DFT results

Formula; System; Functional; Remark; Bader charge of Ir (ground state) [e]; Bader charge of Ir (with the core hole, counting its charge) [e]
bare Ir(111); "surface Ir atom (bonded to 9 Ir, and to W of the adsorbate; 0.2 Å above the adsorbate-free surface's top heavy atom; one of 2 alike) beside the adsorbed product of the step WCl4* → WCl3* + Cl* (earlier: WCl5 dissociates at its bond to Cl), coverage 0.98 per nm²"; r2SCAN on r2SCAN+rVV10 geometries; the product may have lower forms; -0.27; -0.40